hexagonal PtCaSi<sub>2</sub> (No. 194) was studied in HSE06 hybrid DFT (remark: doubtful: it includes the strain energy of another functional's geometry), where its formation enthalpy equals -0.77 eV atom⁻¹.
Within r2SCAN+D3(BJ), monoclinic In<sub>2</sub>Sb<sub>2</sub>Te<sub>3</sub>Se<sub>3</sub> (No. 6) is found to have a formation enthalpy of -0.35 eV atom⁻¹.